Calculations on Cu10AlCo (P-62m) with MACE-MPA-0 (machine-learned potential) yield a volume of 12.1 Å3/atom.
Calculations on BaNiC2O6 (No. 166) with MACE-MPA-0 (machine-learned potential) (remark: not the ground state) yield a single-crystal elastic constant C44 of 18.69 GPa, a ν_VRH of 0.311, a polycrystalline longitudinal elastic wave velocity v_l of 5.345 km/s, an isotropic aggregate V_S of 2.799 km/s and a Θ_D (elastic) of 400.7 K.